Compound; Symmetry; Case; Theory; Cell volume per atom [A^3/atom]
cubic AlAuLiY; F4̄3m; -; PET-OMat-S (machine-learned potential); 18.7
monoclinic Pb₆SSe₅; C2/m; (100) in-plane biaxial strain of -0.5%; DFT-PBEsol; 27.8